DFT results

Q: What does r2SCAN meta-GGA give for Cs2RbNp3O12 (space group No. 166)?
A: The mean Bader basin volume (Cs) is 37.9 Å³, the mean Bader basin volume (Rb) is 24.9 Å³, the mean Bader basin volume (Np) is 13.4 Å³ and the mean Bader basin volume (O) is 16.8 Å³.